Calculated properties

tetragonal mercuric oxide by r2SCAN+rVV10, for the best-conducting or the mean polarisation → lowest plasmon energy for the most conductive or the average polarisation 0.93 eV
monoclinic mercury(II) tellurite (HgTeO3) (space group No. 4) by r2SCAN, of the electrons alone, at long wavelengths → n_max − n_min 0.188, real part of the refractive index 2.266
Mg3HfPd4 (space group Im-3m) by DFT (PBEsol) → D_calc 8.68 g/cc, N(EF) 0.71 per eV per atom
tetragonal NiSe4SiTl2 (space group No. 140) by r2SCAN+rVV10 → conduction-band effective mass 0.40 m_0
Tl2GeCl4 (space group Aea2) by r2SCAN+rVV10 → magnetic moment 0.00 Bohr magnetons per atom
tetragonal MgP2Ru2 (space group No. 139) by r2SCAN meta-GGA → formation energy per atom -0.72 eV per atom
monoclinic lithium monoarsenide (LiAs) (space group No. 14) by r2SCAN, of the electrons alone, at long wavelengths → real part of the refractive index 3.411, n_max − n_min 0.133
hexagonal AgCs3Pb9 (space group No. 189) by r2SCAN meta-GGA → magnetic moment 0.00 Bohr magnetons per atom